| Formula | System | Method | Remark | Shortest adsorbate–surface O–Ru distance (O of the adsorbate, Ru of the surface) [Å] | Ru height of the precursor above the pristine layer's top heavy atom [Å] | net Bader charge on the adsorbed molecule [e] |
|---|---|---|---|---|---|---|
| clean Ru(0001) surface | RuO4 adsorbed on a full inhibitor layer of diethyl sulfide (bound by Et2S → C2H5S* + C2H5*; 2.5 per nm²), less one molecule per cell,, surface cell area 1.57 nm² | r2SCAN+rVV10 | a structure isn't fully relaxed | 1.94 | -1.5 | -1.53 |